Computed values

compound	space group	method	V-site μ_spin magnitude (incl. SOC) [μ_B]	W-site μ_spin magnitude (incl. SOC) [μ_B]	Ru-site μ_spin magnitude (incl. SOC) [μ_B]	total spin magnetization with SOC [μB per formula unit]
Ru5WV6	Cmmm, #65	r²SCAN	0.62	0.26	0.16	3.00